DFT results

When a v_C^0 center (next to 6 Mo) in Ga2Mo3VC2 (P3m1) (32-atom supercell, referenced to the pure elements) is calculated with r²SCAN, the formation enthalpy is -0.04 eV.